DFT results

The (Sn_{Hf} + Y_{Hf}) complex in m-HfO₂ was studied in DFT (r2SCAN), where its metastable trap level Et − Ev (-/2-) equals 4.26 eV and its metastable trap level Et − Ev (2-/3-) equals 3.79 eV.